First-principles data

HSE06-D3(BJ)//r2SCAN+rVV10 gives the ligand transfer F* + SiCl(CH3)3 → Cl* + SiF(CH3)3, which hands Cl to a top Zn atom (originally bonded to 4 F and 1 O) on fluorinated (10-10) facet of wurtzite-phase ZnO carrying 11.9 F per square nanometre (1.34 nm² surface cell) (remark: r2SCAN+rVV10 missed its lab check on barriers; the surface is metastable, as it has a lower form) an activation energy from the adsorbed state of 0.71 eV, an ETS relative to the separated reactants of 0.05 eV, a transition-state energy relative to the adsorbed products of 1.12 eV and an overall activation barrier including product desorption (maximum energy increase from any state to a subsequent one) of 0.71 eV.
ωB97M-V/SMD//B3LYP-D4 with 12 explicit outer waters gives Ni(C5H5N)(H2O)5²⁺ (aq) (octahedral, triplet, ligand bound by 1 ring N; ligand, in any protonation state: pyridine) a sum of IAO charges on the outer-shell water molecules of 0.42 e.
transition-state theory on rev-vdW-DF2//r2SCAN+rVV10 gives H2 adsorbed on a full inhibitor layer of acetic acid (bound by AcOH + NH2* → C2H3O2* + NH3; 4.3 per nm²) on amorphous Si3N4 surface with 4.3 NH2 nm⁻² and 4.3 NH nm⁻² (lateral cell area 1.16 nm², under 10 Pa of gas) (remark: r2SCAN+rVV10 missed its lab check on layers' densities and losses; one patch of a glass that a learned potential made; the slab has a lower form) a base-10 logarithm of the equilibrium fractional coverage of the intact adsorbate at 250 °C, without reactions of -7.4.
PBEsol gives the (30-35) twin grain boundary in WC-structure MoP (remark: not checked against measurements) a γGB of 1.422 J m-2.
r2SCAN ΔSCF on r2SCAN+rVV10 geometries predicts that a Si atom (bonded to 3 O and C, and to O of the surface) of intact adsorbed SiPh(OMe)3 on hydroxylated (-111) surface of monoclinic HfO2 with 2.3 terminal and 2.3 bridging OH groups per nm² (adsorption density 0.76 nm⁻²) (remark: its lab check passed, but had no case like this) has a Si 2p3/2 BE (vs. E_vac of the adsorbate-free surface, one-point calibration to experiment) of 107.19 eV.
rev-vdW-DF2 predicts that CH3CH2CH2CH2_ads on rhodium (211) has a shortest C-Rh distance (adsorbate C, surface Rh) of 2.11 Å, a shortest H-Rh distance (adsorbate H, surface Rh) of 1.89 Å, a d_C–H of the adsorbed species of 1.17 Å and a longest C-C bond length in the adsorbate of 1.53 Å.
rev-vdW-DF2 gives Co(CH2CHCH) on the Co/Si-terminated (100) surface of CoSi (remark: this method missed its lab check) a formation energy relative to Co(s), CH4(g) and H2(g) of 3.09 eV.
r2SCAN+rVV10 gives the reaction H(g) → H(surface) on initially bare Ir(100), after adsorbing 13.6 H per nm² (1.18 nm² cell) (remark: this method missed its lab check) an average reaction energy from zero to this coverage of -3.16 eV.
HSE06 on r2SCAN geometries gives an O atom (bonded to 2 In and 2 Zn at 1.91 to 2.34 Å) in amorphous indium gallium zinc oxide with an atomic ratio of In:Ga:Zn = 5:1:3 (pristine structure from quench run 4) (remark: such values missed their lab check; a learned potential made the glass) a ¹⁷O quadrupolar coupling constant C_Q of 4.20 MHz.
ωB97X-D3(BJ) gives the transition state for the gas-phase ligand-exchange reaction WF6 + AlCl3 → WClF5 + AlCl2F (step 1 of the 2-step singlet mechanism) an Al–F separation for the bond created by the reaction of 1.92 Å and a Mayer bond order of the new Al–F bond made by the reaction of 0.43.
r2SCAN+rVV10 gives an N atom (bonded to H and 2 Si, and to Si of the surface) of intact adsorbed SiMe3(NHSiMe3) on p(2×2) asymmetric-dimer reconstruction of clean Si(100) (adsorption density 0.85 nm⁻²) (remark: at best metastable, as a reacted form is lower) a bonded N–H distance of 1.04 Å, a shortest N–Si bond of 1.84 Å, a longest N–Si bond of 1.86 Å, an adsorbate–substrate bond distance d(N–Si) of 1.98 Å and a z − z(top heavy atom of the adsorbate-free surface) of 1.6 Å.
B3LYP-D4/C-PCM gives the first transition state in the aqueous cleavage of the Zn-O bond of Zn(OH)(H2O)2-OZn(OH)(H2O)2 (a cluster model of an oxide of In, Ga, Zn or Sn, such as IGZO or ITO) by F⁻ (3 further explicit waters, etchant at 1 mol/L, a path on which the metal first binds the new group; at this point: Zn-F forms) a r(Zn–O_leaving) of 1.970 Å, a magnitude of the imaginary frequency ν‡ of 92 cm^-1, a bond-forming Zn–F distance of 2.442 Å and a bond angle between the attacking and departing groups of 86 degrees.
rev-vdW-DF2 gives the reaction P2* → 2 P* on Al/Ir-terminated IrAl(110) (remark: this method missed its lab check; an adsorbate's atoms are at most weakly bonded to each other; no saddle, and the path may rise further) a forward barrier on the proposed reaction coordinate, measured from the adsorbed reactant of 0.05 eV.
HSE06 gives a Ga dangling bond (backed by two As and one O) near the interface of Al2O3 on cation-terminated In0.5Ga0.5As(001) (0.4 Å into the In0.5Ga0.5As from interface 1, the upper cation-terminated (001) face of In0.5Ga0.5As against Al2O3) (remark: one site in one model) a M_tot (spin) for charge state 0 of 1 Bohr magnetons, a Ga–O bond length, the shortest bond of the Ga atom, in charge state 0 of 1.915 Å, an IAO charge of the Ga atom, charge state 0 of 0.38 e and a maximum Hirshfeld spin moment on a single atom (Ga), charge state 0 of 0.42 Bohr magnetons.
PBEsol gives vanadium at a substitutional site in platinum (space group Fm-3m, no. 225) (remark: this method missed its lab check) a change in defect formation energy at -1.5% volumetric strain under hydrostatic deformation of -72 meV, a change in defect formation energy at +1.5% volumetric strain under hydrostatic deformation of 66 meV, a ΔEf at -2% biaxial strain in the (111) plane of -34 meV, a ΔEf at +2% biaxial strain in the (111) plane of 111 meV, a ΔE^f (σ ∥ [100], ε = -1%) of -7 meV and a ΔE^f (σ ∥ [100], ε = +1%) of 9 meV.
B3LYP-D4/C-PCM gives the first intermediate in the aqueous cleavage of the Ta-O bond of TaO(OH)2-OTaO(OH)2 (a cluster model of Ta2O5) by NH2OH (by its O) (3 further explicit waters, etchant at 1 mol/L, a path on which the metal first binds the new group; at this point: with the bond whole and a new group other than water on the metal) a r(Ta–O_leaving) of 1.924 Å.
r2SCAN + a Boltzmann size-effect model predicts that CaCu5-type YCu5 (space group P6/mmm, no. 191) ((10-10) single crystal, transport along [0001], fully diffuse surface scattering (p = 0)) (remark: not checked against measurements; its bulk resistivity comes from a calculation that missed its lab check) has a thin-film resistivity at 295 K and 5 nm thickness of 9.24 μΩ·cm, a thin-film resistivity at 295 K and 10 nm thickness of 7.36 μΩ·cm and a thin-film resistivity at 295 K and 20 nm thickness of 6.35 μΩ·cm.
transition-state theory on ωB97M-V//r2SCAN+rVV10 predicts that the reaction O-SiH2I* + O3 → O-SiHI(OOOH)* (oxidant's insertion; following O-H* + SiH2I2 → O-SiH2I* + HI; the grafted Si is bonded to one O of the surface) on α-cristobalite SiO2(101) with 4.9 single Si-OH groups per nm² (1.63 nm² surface cell) (remark: not checked against measurements; one determinant describes ozone poorly) has a log10(rate/s⁻¹) per free site from the gas at 1 Torr, 100 °C of -2.3, a log10(rate/s⁻¹) per free site from the gas at 1 Torr, 200 °C of -1.4, a log10(rate/s⁻¹) per free site from the gas at 1 Torr, 300 °C of -0.7 and a log10(rate/s⁻¹) per free site from the gas at 1 Torr, 400 °C of -0.2.
r2SCAN gives the bound vacancy–chlorine pair in tungsten (space group Im-3m, no. 229) (Cl coordinated by 9 W, vacancy formation energy included, Cl from HCl releasing H2) (remark: not checked against measurements) a dissolution energy neglecting zero-point vibrations of 5.49 eV and an E_sol (with ZPE) of 5.48 eV.
r2SCAN gives O interstitial in amorphous In-Ga-Zn-O (In:Ga:Zn = 1:4:1) (mean value over the sites) (remark: a learned potential made the glass; not checked against measurements, and a related check on crystals missed) a (0/2-) defect level above the top of the valence band of 0.72 eV.
r2SCAN+rVV10 gives an isolated Si adatom on single-layer MoS2 (remark: functionals disagree on its spin) a shortest adatom–S bond length at the saddle point of the hop with the lowest activation energy of 2.25 Å, a zTS − z_top(clean) for the lowest-barrier hop of 1.83 Å, a Bader partial charge at the lowest-barrier hop's transition state of 0.74 e and an unsigned Hirshfeld spin moment of the adatom in the transition state for the easiest hop of 0.22 Bohr magnetons.
transition-state theory on r2SCAN+rVV10 predicts that RuO4 adsorbed on a full inhibitor layer of pivalic acid (bound by tBuCOOH → C5H9O2* + ½ H2; 3.4 per nm²), less one molecule per cell, on bare copper(111) (1.48 nm² supercell) (remark: not checked against measurements; the inhibitors move aside, over an unknown barrier; with estimated vibrations) has an Arrhenius E_des for intact molecular desorption at 250 °C of 4.08 eV, a log10(ν_des / s⁻¹) for desorption of the intact molecule at 250 °C of 17.0, a common logarithm of k_des in s⁻¹ for the molecularly adsorbed species leaving intact at 150 °C of -31.6, a common logarithm of k_des in s⁻¹ for the molecularly adsorbed species leaving intact at 250 °C of -22.3 and a common logarithm of k_des in s⁻¹ for the molecularly adsorbed species leaving intact at 350 °C of -16.0.
HSE06 gives a nearest-neighbor V_O–V_O pair in hexagonal lanthanum oxide (space group P-3m1, no. 164) (charge -3, spin 3/2, on the O site with 4 La at a mean 2.39 Å and the O site with 4 La at a mean 2.39 Å, about C2h symmetry, nucleus: La with 6 O at 2.37 to 2.84 Å, 3.72 Å from the atom with the most spin, mean of 4 alike) (remark: the ground state is unsure) a spin density integrated over the atom's Voronoi cell of 0.159 electrons, a Ns↑ − Ns↓ in the atom's PAW sphere of 0.002 electrons, a site-projected net spin of p character (PAW sphere) of 0.007 electrons, an atomic d spin population ρd (PAW sphere) of 0.046 electrons and a f component of the site's PAW-sphere spin magnetisation of 0.011 electrons.
HSE06 gives the B_i defect in zinc-blende Si0.5Ge0.5 (space group F-43m, no. 216) (ordered-alloy cell, spin magnetization 0 μB with defect charge +1 and 1 μB with defect charge 0, defect charge 0 taken in a metastable atomic arrangement) (remark: one charge is never the lowest (negative U); such energies were too low in their lab check) a vertical optical ionization energy, electron to the conduction band, initial charge state 0 of 0.25 eV and a vertical transition energy for radiative hole capture, initial charge state 0 of 0.84 eV.
HSE06 on r2SCAN+rVV10 geometries gives vacancy-compensated Cd-doped Pca2₁ ZrO2, Cd on 9.38% of cation sites and vacancies on 4.69% of O sites (zero pressure, one Zr29Cd3O61 SQS) (remark: not checked against measurements; the polar phase is strongly distorted) a calculated E_gap (counting any defect levels) of 4.88 eV.
LAK on r2SCAN geometries gives a Ga atom (neighbours O at 1.90, 1.92, 2.04 and 2.05 Å; H at 1.55 Å; nearest metal In at 2.93 Å; 1.55 Å from the defect) at interstitial H (charge -1; as H on metal; nearest metals Ga at 1.5 Å, Zn at 2.7 Å, Ga at 2.8 Å, Ga at 3.0 Å and In at 3.0 Å) in amorphous InGaZnO4 with a low mass density of 5.24 g cm⁻³ (remark: such values missed their lab check; a learned potential made the glass; usually not the lowest form at this charge) a ⁷¹Ga quadrupole coupling C_Q (eQV_zz/h) of -39.2 MHz and an EFG asymmetry parameter η of 0.36.
r2SCAN+rVV10 gives Hf(MeCp)2Me(OMe) adsorbed on bare Ru(0001) (adsorbed without dissociation, 0.63/nm²) (remark: this method missed its lab check; partly dissociated, with a bond stretched by over 18%; at best metastable, as a reacted form is lower in r2SCAN+rVV10) an Ead (negative values indicate attraction to the surface) of -2.23 eV.
r2SCAN+rVV10//rev-vdW-DF2 predicts that the (130) surface of ZrSi2 (space group Cmcm) (outer planes as cut: Si/Zr/Si/Si at depths of 0.0/0.1/0.3/1.7 Å, axes: 3.7 × 14.8 × 3.7 Å) (remark: not checked against measurements) has a WF of 3.78 eV. As measured, ZrSi2 (Cmcm) has a work function of 3.8 eV (298 K).
LAK on r2SCAN geometries gives an In atom (bonded to 4 O at 2.03 to 2.15 Å) in amorphous indium gallium zinc oxide with an atomic ratio of In:Ga:Zn = 1:1:2 (pristine structure from quench run 4) (remark: such values missed their lab check, which had only other elements; a learned potential made the glass) a C_Q (e²qQ/h) of ¹¹⁵In of -244 MHz.
PBEsol predicts that SrPd2As2 (space group I4/mmm, no. 139) (cell and coordinates from the r²SCAN meta-GGA) has a ρ₀λ product along a (constant mean free path approximation) of 18.1 ×10⁻¹⁶ Ω m², a resistivity–mean free path product for transport along c, constant-λ approximation of 10.7 ×10⁻¹⁶ Ω m² and a ρλ product (constant mean free path, from the direction-averaged conductivity) of 14.7 ×10⁻¹⁶ Ω m².
r2SCAN gives Si DB with Si_2O backbonding near the HfO2/Si(001) interface (0.4 Å into the Si from interface 1, the upper (001) face of Si against HfO2, total charge 0, reaction: Si-H → bare Si + H on a nearby anion) (remark: one path at one site in one model; the products have a lower arrangement; only H's modes are counted; the same calculation in HSE06 missed its lab check) a zero-point vibrational energy (ZPVE) correction to the forward barrier height, with H of -0.082 eV, a zero-point energy correction to the forward activation energy, with deuterium of -0.058 eV, a zero-point vibrational energy correction to the reverse activation barrier, ordinary hydrogen (¹H) of -0.138 eV, a zero-point energy correction to the reverse barrier for deuterium of -0.098 eV, a ZPE correction to the reaction energy (H) of 0.056 eV and a ZPE(final state) − ZPE(initial state), D isotope of 0.040 eV.
r2SCAN+rVV10 predicts that a WS2 bilayer in the fully eclipsed AA configuration (AbA AbA) (stacking listed bottom to top, anions in uppercase) (remark: not checked against measurements) has a relative energy with respect to AbA BcB stacking of 65.63 meV per unit cell and an interlayer separation measured between the facing planes of atoms of 3.724 Å.